r2SCAN+U run on BaSrCo2O5 [No. 123] finished: atomic volume = 13 A^3/atom